First-principles data

Crystal & Space group & Functional & Result \\
\hline
HgInPSe & #160 & r2SCAN+rVV10 & DOS effective mass m$_d$* of the conduction band 0.036 m_e; N$_c$ at 300 K 1.7e+17 cm⁻³; energy separation between the two lowest conduction bands 1.44 eV; effective mass (holes) 0.47 m_e; m$_{dh}$* 1.1 m_e; effective density of states in the valence band at 300 K 3e+19 cm⁻³ \\
La$_4$MgGa & #6 & r²SCAN & 4p-projected electron count per Ga site in the occupied bands 2.0; E$_F$-referenced center of mass of the occupied Ga 4p partial DOS -1.44 eV \\
Ca$_2$La$_3$Si$_3$O$_{13}$ & #176 & r2SCAN shifted to the HSE06 gap & refractive index extrapolated to infinite wavelength 1.93; high-frequency dielectric constant 3.72; real part of the complex refractive index at 589 nm 1.99; birefringence in the long-wavelength limit 0.074; double refraction for 589 nm light 0.336; E$_{onset}$ (direct absorption, α = 1/μm) 1.44 eV \\
RbBePuSe$_3$ & #11 & r2SCAN+rVV10 & site-resolved magnetic moment (Pu) 4.81 μB \\